Calculated properties

Compound  Symmetry  System  Functional  Result
orthorhombic GeO4Sn  Pmn21, #31  under uniaxial strain of +1.5% in the [100] direction  DFT-PBE  lattice constant a 3.129 Å; lattice parameter b 9.283 Å; unit-cell edge length c 4.607 Å; calculated density 6.338 g/cm3; average distance from each atom to its closest neighbor 1.963 Å; shortest Sn–X distance (X in the first shell) 2.048 Å
hexagonal BGaNP  P-6m2, #187  at 1 GPa  r2SCAN+D3(BJ)  calculated minimum direct band gap 1.037 eV